Computed values

formula; symmetry; functional; result
Ba2CuS3; Immm; r2SCAN+rVV10; "V_zz(Ba) -3.75 ×10²¹ V/m²; barium electric field gradient (EFG) asymmetry parameter 0.53; Ba quadrupolar coupling constant C_Q (absolute value) 21.4 MHz; highest NQR transition frequency for Ba 11.2 MHz; V_zz(Cu) -2.58 ×10²¹ V/m²; copper electric field gradient (EFG) asymmetry parameter 0.96"
Gd2AsCl2; P-3m1, no. 164; r2SCAN+rVV10; "V_zz(Gd) 2.19 ×10²¹ V/m²; gadolinium electric field gradient (EFG) asymmetry parameter 0.00; Gd quadrupolar coupling constant C_Q (absolute value) 67.2 MHz; highest NQR transition frequency for Gd 33.6 MHz; V_zz(As) 0.76 ×10²¹ V/m²; arsenic electric field gradient (EFG) asymmetry parameter 0.00"
U2PaNiS5; Cmc21, no. 36; DFT-r2SCAN; "V_zz(Ni) 3.80 ×10²¹ V/m²; nickel electric field gradient (EFG) asymmetry parameter 0.27; Ni quadrupolar coupling constant C_Q (absolute value) 14.9 MHz; highest NQR transition frequency for Ni 7.54 MHz"
RbAtCl4; I4/mcm, no. 140; r2SCAN+rVV10; "V_zz(Cl) 21.1 ×10²¹ V/m²; chlorine electric field gradient (EFG) asymmetry parameter 0.05; Cl quadrupolar coupling constant C_Q (absolute value) 41.6 MHz; highest NQR transition frequency for Cl 20.8 MHz"
GaZn2Au4Ca; R-3m, no. 166; DFT-r2SCAN; "V_zz(Ca) 0.08 ×10²¹ V/m²; calcium electric field gradient (EFG) asymmetry parameter 0.00; Ca quadrupolar coupling constant C_Q (absolute value) 0.080 MHz; highest NQR transition frequency for Ca 0.017 MHz; V_zz(Zn) 6.26 ×10²¹ V/m²; zinc electric field gradient (EFG) asymmetry parameter 0.00"
ThPd3Cs2S6; Fmmm, no. 69; r2SCAN+rVV10; "V_zz(Th) -8.63 ×10²¹ V/m²; thorium electric field gradient (EFG) asymmetry parameter 0.28; Th quadrupolar coupling constant C_Q (absolute value) 649 MHz; highest NQR transition frequency for Th 192 MHz"
C16H14CuN8; P21/c; r2SCAN+rVV10; "V_zz(Cu) -4.42 ×10²¹ V/m²; copper electric field gradient (EFG) asymmetry parameter 0.82; Cu quadrupolar coupling constant C_Q (absolute value) 23.5 MHz; highest NQR transition frequency for Cu 13.0 MHz"
Sc2LaTe4; Cmcm, no. 63; r2SCAN+rVV10; "V_zz(La) 10.6 ×10²¹ V/m²; lanthanum electric field gradient (EFG) asymmetry parameter 0.87; La quadrupolar coupling constant C_Q (absolute value) 52.6 MHz; highest NQR transition frequency for La 10.4 MHz; V_zz(Sc) -0.77 ×10²¹ V/m²; scandium electric field gradient (EFG) asymmetry parameter 0.07"
Ag2SrGeSe2S2; C2, no. 5; DFT-r2SCAN; "V_zz(S) 12.8 ×10²¹ V/m²; sulfur electric field gradient (EFG) asymmetry parameter 0.55; S quadrupolar coupling constant C_Q (absolute value) 21.4 MHz; highest NQR transition frequency for S 11.2 MHz"
Pd3SrP; P4/nmm, no. 129; DFT-r2SCAN; "V_zz(Sr) -0.69 ×10²¹ V/m²; strontium electric field gradient (EFG) asymmetry parameter 0.00; Sr quadrupolar coupling constant C_Q (absolute value) 5.06 MHz; highest NQR transition frequency for Sr 0.843 MHz; V_zz(P) -0.25 ×10²¹ V/m²; phosphorus electric field gradient (EFG) asymmetry parameter 0.00"
VNiZnO4; C2221, no. 20; r2SCAN+U; "V_zz(Ni) -1.04 ×10²¹ V/m²; nickel electric field gradient (EFG) asymmetry parameter 0.41; Ni quadrupolar coupling constant C_Q (absolute value) 4.07 MHz; highest NQR transition frequency for Ni 2.09 MHz; V_zz(V) 7.67 ×10²¹ V/m²; vanadium electric field gradient (EFG) asymmetry parameter 0.78"
HfNbMo; I4mm; DFT-r2SCAN; "V_zz(Hf) -8.92 ×10²¹ V/m²; hafnium electric field gradient (EFG) asymmetry parameter 0.00; Hf quadrupolar coupling constant C_Q (absolute value) 727 MHz; highest NQR transition frequency for Hf 156 MHz; V_zz(Nb) 3.38 ×10²¹ V/m²; niobium electric field gradient (EFG) asymmetry parameter 0.00"